First-principles data

formula & system & method & remark & result \\
\hline
amorphous SiO$_2$ with an areal OH density of 4.1 groups/nm² & reaction O-H* + O-WCl4* → (O)2WCl3* + HCl (later ligand exchange; following O-H* + WCl5 → O-WCl4* + HCl; the grafted W is bonded to one O and one OH of the surface), surface supercell of 1.45 nm² & rev-vdW-DF2//r2SCAN+rVV10 & not checked against measurements; one patch of a glass that a learned potential made & reaction energy (to the separated products) 0.98 eV; reaction energy (to the separated products, at the best site found) 0.82 eV; reaction energy (to the adsorbed products, before desorption) 0.60 eV; desorption energy of the gaseous product 0.38 eV \\
the reaction CHCCCHCHC* → CCHCHC* + CHC* on Ir(211) & - & optB88-vdW//rev-vdW-DF2 & not checked against measurements & reaction energy (each species adsorbed separately) -0.30 eV \\
a-Al$_2$O$_3$ slab with 7.2 surface OH per nm² & reaction Si(nPr)Cl3 → Si(nPr)Cl2* + Cl* (Si(nPr)Cl3 = trichloro(propyl)silane), supercell area of 1.11 nm² & optB88-vdW//r2SCAN+rVV10 & not checked against measurements; one patch of a glass that a learned potential made; the slab has a lower form & reaction energy (from the separated reactants to the adsorbed products) -0.45 eV \\
decomposition SiFI₃* → SiFI₂* + I* over Ni-terminated δ-Ni₂Si(100), indexed with b < a < c & - & RPBE//rev-vdW-DF2 & not checked against measurements & reaction energy (each species adsorbed separately) -1.95 eV \\
surface reaction TiNF(ads) → TiN(ads) + F(ads) on TiN(100) with mixed N/Ti termination & - & RPBE//rev-vdW-DF2 & this method puts whole depositions too far uphill & reaction energy (each species adsorbed separately) 0.88 eV \\
Si(100)-(2×1):Cl with one Cl on each dimer atom & etch step (*Si)SiCl3 → *SiCl + SiCl2(g) (SiCl2 leaving; once the site has reacted with 2 HCl), cell area 1.18 nm² & RPBE//r2SCAN+rVV10 & not checked against measurements; includes the strain of a crowded layer & reaction energy (to the adsorbed products, before desorption) 0.09 eV \\
decomposition of surface-bound cyclo[C(C(CH)(CH$_3$))CHCHC(CH$_3$)CHCH] to adsorbed cyclo[C(C(C)(CH$_3$))CHCHC(CH$_3$)CHCH] and adsorbed H over Ru(0001) & - & RPBE//rev-vdW-DF2 & not checked against measurements & reaction energy (each species adsorbed separately) -0.23 eV \\
dissociation of adsorbed CH$_3$CO into adsorbed CH$_2$CO and H on W(110) & - & optB88-vdW//rev-vdW-DF2 & not checked against measurements & reaction energy (each species adsorbed separately) -0.19 eV \\
elementary step RuH$_2$(PF$_3$)$_4$* → RuH$_2$(PF$_3$)$_3$* + PF$_3$* on the Ru/Si-terminated (110) surface of RuSi in the CsCl structure type & - & optB88-vdW//rev-vdW-DF2 & this method puts whole depositions too far uphill & reaction energy (each species adsorbed separately) -2.11 eV \\
Al(CH$_3$)Cl* → AlCl* + CH$_3$* on Al/Ni-terminated NiAl(110) & - & RPBE//rev-vdW-DF2 & this method puts whole depositions too far uphill & reaction energy (each species adsorbed separately) 0.68 eV \\
the reaction HCN* → CN* + H* on Ni(111) & - & optB88-vdW//rev-vdW-DF2 & not checked against measurements & reaction energy (each species adsorbed separately) 0.07 eV \\
unmodified ($\bar{1}$11) face of monoclinic-phase HfO$_2$ & etch step SF4(g) → F (on 1 Hf) + SF3 (on 2 Hf and 1 O) (SF4 breaking its S-F bond), cell area 1.31 nm² & RPBE//r2SCAN+rVV10 & not checked against measurements & reaction energy (from the separated reactants to the product) -1.43 eV \\
Al(111) + 3.6 Cl nm⁻² (terrace) & etch step *AlCl + *Cl → AlCl2(g) (the Al is an adatom, and takes Cl from the terrace), cell area 1.10 nm² & r2SCAN+rVV10 & not checked against measurements; another form of the site takes a further ligand with no barrier; other bonds change too & reaction energy (to the adsorbed products, before desorption) -0.59 eV \\
SiH$_2$N(C(CH$_3$)(NCH(CH$_3$)$_2$))(CH(CH$_3$)$_2$)* → iPr-amd* + SiH$_2$* on the Co/Si-terminated CoSi(100) surface & iPr-amd: N,N'-diisopropylacetamidinate & optB88-vdW//rev-vdW-DF2 & not checked against measurements & reaction energy (each species adsorbed separately) -0.14 eV \\
reaction Al(N(CH3)2)2Cl* → Al(N(CH3)2)Cl* + N(CH3)2* on Al-terminated θ-CuAl2(001) & - & optB88-vdW//rev-vdW-DF2 & this method puts whole depositions too far uphill & reaction energy (each species adsorbed separately) 0.27 eV \\
non-crystalline Si$_3$N$_4$ with 4.3 surface NH$_2$ and 4.3 surface NH per square nanometer & reaction [C2H3O2]* + Mo(cht)(CO)3 → [C2H3O2]Mo(cht)(CO)2* + CO (Mo(cht)(CO)3 = tricarbonyl(cycloheptatriene)molybdenum) at a full inhibitor layer of acetic acid (bound by AcOH + NH2* → C2H3O2* + NH3; 4.3 per nm²), less one molecule per cell,, supercell area of 1.16 nm² & r2SCAN+rVV10 & not checked against measurements; its edge-sharing tetrahedra may be unusually reactive; one patch of a glass that a learned potential made; the separated products may be too high; the slab has a lower form & reaction energy (from the separated reactants to the separated products) 0.98 eV \\